Simulation summary

According to DFT (PBE), rhombohedral Ge₃Si₃N₈ (R3) (on the lattice of Hf3Si3N8) (remark: doubtful) has a total (electronic + ionic) dielectric constant of 15.9.
Experiment gives TlBr (Pm-3m) a static permittivity of 30.4 (290 K). At the DFT (PBE) level, NaCl-type TlBr shows a total (electronic + ionic) dielectric constant of 22.4.
In the lab, unstrained BN (phase not stated) shows a static permittivity of 7.1. At the DFT (PBEsol) level, w-BN (-1% uniaxial strain along [0001]) shows a total (electronic + ionic) dielectric constant of 6.8.
According to DFT (PBEsol), InGaAlP3 (P3m1) (+2% biaxial strain in the (0001) plane) (remark: doubtful) has a total (electronic + ionic) dielectric constant of 13.0.
According to DFT (PBEsol), orthorhombic GeSiO₄ (Cmmm) (+3% biaxial strain in the (001) plane) has a total (electronic + ionic) dielectric constant of 15.8.
Experiment gives CaCl2 (deformed rutile, Pnnm) a static permittivity of 10.5. At the DFT (PBE) level, CaCl2 (Fm-3m) shows a total (electronic + ionic) dielectric constant of 11.0.
According to DFT (PBE), trigonal Al₂PAs (P3m1) has a total (electronic + ionic) dielectric constant of 11.0.
At the DFT (PBEsol) level, vacancy-ordered double perovskite PtCs₂Cl₆ (-1.5% biaxial strain in the (001) plane) shows a total (electronic + ionic) dielectric constant of 5.5.
At the DFT (PBE) level, Al2B3N4P (Imm2) (remark: doubtful) shows a total (electronic + ionic) dielectric constant of 10.9.
According to DFT (PBE), cubic BAs (F-43m) has a total (electronic + ionic) dielectric constant of 9.9.
Experiment gives PbZr0.5Ti0.5O3 (alloy) a static permittivity of 625 (bulk ceramic). According to DFT (PBE), orthorhombic lead zirconium titanium oxide (Pb₂ZrTiO₆) (Pmm2) (started as Pm) has a total (electronic + ionic) dielectric constant of 143.2.
According to DFT (r2SCAN), orthorhombic GaAlIn₂P₃As (Pmm2) has a total (electronic + ionic) dielectric constant of 12.0.
In experiments on ZnSe (F-43m), the static permittivity is 9.1 (cubic, 300 K). At the DFT (PBEsol) level, zinc selenide (ZnSe) (remark: doubtful) shows a total (electronic + ionic) dielectric constant of 10.3.
At the DFT (PBE) level, orthorhombic GeTiO₄ (Cmmm) (remark: doubtful) shows a total (electronic + ionic) dielectric constant of 149.2.
At the DFT (PBEsol) level, otavite (CdCO₃) (R-3c) (+3% biaxial strain in the (0001) plane) shows a total (electronic + ionic) dielectric constant of 10.4.
According to DFT (PBEsol), monoclinic gallium aluminum phosphide (GaAl₃P₄) (Cm) has a total (electronic + ionic) dielectric constant of 11.1.